PBEsol on rescaled r2SCAN geometries run on ZrC in Fm-3m, #225, V_Zr–B complex (remark: not checked against measurements; the lone vacancy reconstructs, with host C displaced off the lattice sites) finished: log₁₀ cv for 50% B trapping at 100 °C (cv in vacancies per host atom) = -55.2, log₁₀ cv for 50% B trapping at 400 °C (cv in vacancies per host atom) = -30.8, log₁₀ cv for 50% B trapping at 800 °C (cv in vacancies per host atom) = -19.5